According to a learned potential, quasi-harmonic to first order, on a structure that the potential relaxed and DFT didn't, Th2S3-type titanium sesquioxide (Pnma, #62) has an axial thermal expansivity (1/c)(dc/dT) at room temperature from an ML potential of 5.1 ppm/°C. When Ti2O3 (R-3c) is measured, the linear thermal expansion coefficient is 26 10⁻⁶/K (along c, 283 to 333 K).
At the a learned potential, quasi-harmonic to first order, on a structure that the potential relaxed and DFT didn't level, Cs2HgPdF6 (Fm-3m, #225) shows an axial thermal expansivity (1/c)(dc/dT) at room temperature from an ML potential of 12.1 ppm/°C.